{"formula": "ErLa2O4Cl", "sg": "P4/mmm", "xc": "PBEsol+U", "remark": "not the ground state", "largest spin moment on one atom [μB]": 2.901}